Simulation summary

Within rev-vdW-DF2, CoCp2 adsorbed on bare Pt(111) (molecularly adsorbed at 0.94 per nm²) (remark: at best metastable, as a reacted form is lower in r2SCAN+rVV10) is found to have a shortest C(adsorbate)-Pt(surface) bond length of 2.37 angstrom.